We ran DFT (PBEsol) on the strontium magnesium osmium oxide SrMgOsO₄ (No. 107) and found that its D_calc is 6.922 g cm⁻³, its average nearest-neighbor distance ⟨dNN⟩ is 1.989 Å, its lattice constant a is 3.815 Å, its lattice constant c is 12.07 Å and its average distance from the Mg site to its first coordination shell is 1.972 Å.
We ran r2SCAN meta-GGA on MgSc2S4 (Fd-3m) (started as Fd-3m) and found that its E_f is -2.07 eV atom⁻¹.
When NbCo2Ni (Pmm2) is calculated with PET-OMat-S (machine-learned potential), the lowest q = 0 optical phonon frequency ν_opt (minus sign if imaginary) is 123.0 1/cm.
We ran DFT-LDA on alpha-Ti (P63/mmc) (remark: without LO-TO splitting) and found that its highest Γ-point phonon frequency is 207 1/cm.
We ran Tersoff (force field) on zinc(II) oxide (No. 216) (uniaxial [111] strain of +3%) and found that its lowest q = 0 optical phonon frequency ν_opt (minus sign if imaginary) is 641.8 1/cm.
When Hf2ZrNb3N6 (P3m1) is calculated with AM05, the DOS within ~0.4 eV of EF is 0.374 states/eV per atom.
When HfZrSn2O8 (Pmmm) is calculated with DFT-LDA, the electron band mass is 0.30 m0.
As measured, AuIn2 (Fm-3m) has a Debye temperature of 187 K. When AuIn2 (Fm-3m) is calculated with SevenNet-0 (machine-learned potential), the aggregate compressional wave velocity VP is 2.480 km s⁻¹, the isotropic aggregate VS is 0.953 km s⁻¹ and the Debye temperature (elastic) is 110.1 K.